First-principles data

## AuIr3Y2Si4 (No. 21), neutral Si monovacancy (VSi) (site 2 of 3), 40 atoms per supercell, pure elements as reference
MACE-MPA-0 (machine-learned potential) results
formation energy: 2.05 eV

## škáchaite (CoCaC2O6), neutral Co monovacancy (VCo), 40 atoms per supercell, pure elements as reference
r2SCAN+rVV10 results
formation energy: 3.81 eV

## Mo3NbSSe7 (No. 156), neutral Mo monovacancy (VMo) (site 2 of 3), 36 atoms per supercell, pure elements as reference
r²SCAN results
remark: doubtful: it includes the strain energy of another functional's geometry
formation energy: 5.64 eV

## FeKSSe (No. 3), neutral Fe monovacancy (VFe) (site 2 of 2), 48 atoms per supercell, pure elements as reference
r2SCAN+rVV10 results
remark: doubtful: it includes the strain energy of another functional's geometry
formation energy: 3.11 eV

## Mn2K3O8 (No. 166), neutral O monovacancy (VO) (2-fold site), 26 atoms per supercell, pure elements as reference
BEEF-vdW results
remark: doubtful: it includes the strain energy of another functional's geometry
formation energy: 2.58 eV

## Ti7WSi5Ge3 (No. 6), neutral Si monovacancy (VSi) (site 2 of 5), 32 atoms per supercell, pure elements as reference
PBEsol results
formation energy: 2.21 eV

## Mo7Ti (No. 123), neutral Mo monovacancy (VMo) (site 3 of 4), Mo-rich limit, 32-atom supercell
HSE06 results
remark: doubtful: it includes the strain energy of another functional's geometry
formation energy: 4.55 eV

## Ta5VCN5 (P3m1), neutral Ta vacancy (site 2 of 5), 48-atom cell, from the pure elements
r2SCAN+rVV10 results
formation energy: 4.00 eV

## Ba6NO3F2 (No. 12), neutral O monovacancy (VO) (site 1 of 2), 36 atoms per supercell, pure elements as reference
SevenNet-l3i5 (machine-learned potential) results
formation energy: 6.13 eV

## Al2GaIn4As7 (No. 1), neutral As monovacancy (VAs) (site 3 of 7), 28 atoms per supercell, pure elements as reference
SevenNet-l3i5 (machine-learned potential) results
formation energy: 2.97 eV

## Hf3ZrIn3 (P63/m), neutral B interstitial, 28-atom cell, from the pure elements
MS-PBEl results
remark: doubtful: it includes the strain energy of another functional's geometry
formation energy: -1.24 eV

## Si6C5Ge (No. 21), neutral C monovacancy (VC) (site 2 of 3), 72 atoms per supercell, pure elements as reference
r2SCAN+SOC results
remark: doubtful: it includes the strain energy of another functional's geometry
formation energy: 2.81 eV